Computed values

monoclinic zirconia (P21/c, No. 14), complex of Ga on the Zr site and C on the O site (Ga_Zr–C_O), charge +2, spin 1/2, on the O site with 3 Zr at a mean 2.09 Å, about C1 symmetry, nucleus: Zr with 6 O at 2.02 to 2.28 Å and 1 C at 2.68 Å, 2.68 Å from the atom with the most spin / DD-PBE0 on HSE06 geometries (remark: the isotropic part lacks core polarization) / ⁹¹Zr anisotropic hyperfine coupling constant b (A∥ = a + 2b): -8.36 MHz